Computed values

Within DFT (PBEsol), perovskite CsCaCl₃ is found to have a νH of 0.270, a longitudinal sound velocity vl (polycrystalline) of 3.955 km s⁻¹, a shear sound speed (polycrystalline) of 2.219 km s⁻¹ and a ΘD (elastic) of 234.8 K.

Within DFT (PBEsol), cubic RbKZn₂F₆ (Fm3̄m, No. 225) is found to have a Hill shear modulus of 37.35 GPa, a Hill-averaged Young's modulus of 96.99 GPa, a highest Γ-point phonon frequency of the simulation cell of 504.3 1/cm, an enthalpy of mixing ΔH_mix from the Pm3̄m end members KZnF₃ and RbZnF₃ of 1.213 meV atom⁻¹, a νH of 0.298 and a longitudinal sound velocity vl (polycrystalline) of 5.362 km s⁻¹.

Within DFT (PBEsol), chalcopyrite ZnSiP₂ (I4̄2d, No. 122) (+1.5% (001) biaxial strain) is found to have a volume of 19.0 A^3/atom.

orthorhombic B₄PAsSb₂ (Pmm2, No. 25) was studied in DFT (PBEsol), where its bulk modulus equals 126 GPa.